CaMgAg4Al2 (R-3m) was studied in r²SCAN, where its real part of the dielectric constant at a wavelength of 633 nm equals -14 and its imaginary part of the dielectric constant at a wavelength of 633 nm equals 10.
Within r²SCAN, ScIrPtIn (I-4m2) is found to have a real part of the dielectric constant at a wavelength of 633 nm of 2.6 and an imaginary part of the dielectric constant at a wavelength of 633 nm of 20.